Calculated properties

Task: estimate the transition-state theory on optB88-vdW//r2SCAN+rVV10 result for tricarbonyl(trimethylenemethane)ruthenium adsorbed on a full inhibitor layer of benzaldehyde (bound by benzaldehyde → benzaldehyde*; 2.2 per nm²) on bare TiN(100) surface (1.78 nm² supercell) (remark: not checked against measurements; with estimated vibrations).
Answer: log10 of the molecular desorption rate constant in s⁻¹ at 150 °C 12.5